| Compound | System | Theory | Remark | ¹⁷O CQ [MHz] |
|---|---|---|---|---|
| corundum (Al2O3) | Ru interstitial, charge +1, spin 1/2, about Ci symmetry, nucleus: O with 4 Al at 1.86 to 2.06 Å and 1 Ru at 2.23 Å, 2.23 Å from the atom with the most spin, mean of 2 alike | r2SCAN on HSE06 geometries | the sign means little, as η is near 1 | 1.41 |
| monoclinic HfO2 | Nb atom occupying a Hf lattice site complexed with an O monovacancy, charge 0, spin 1/2, on the O site with 4 Hf at a mean 2.20 Å, about C1 symmetry, nucleus: O with 1 Nb at 2.04 Å and 2 Hf at 2.05 to 2.11 Å, 2.04 Å from the atom with the most spin | DD-PBE0 on HSE06 geometries | the sign means little, as η is near 1 | 1.53 |